When In3SbTe2 (IST) (P-3m1) is calculated with DFT-LDA, the density of states within about 0.2 eV of the Fermi energy is 0.300 states/eV per atom.